Computed values

[MACE-MPA-0 (machine-learned potential)] Y2ZrC3 [#164]: E_f = -0.30 eV/atom
[GGA-PBEsol] LiLaTi2O6 [#38]: effective mass of electrons = 1.05 m0